Computed values

Crystal	Space group	Case	Theory	Remark	Net spin moment of the cell [μB]	Largest spin moment on one atom [μB]
W3Se2Te4	P-6m2	I substituting for Se, 1 in 8	MS-B86bl	doubtful	0.108	0.029
SrCu<sub>2</sub>B<sub>2</sub>O<sub>6</sub>	#140	Fe on the Cu site (FeCu), substitution level 1/8	PBEsol	not the ground state	9	2.166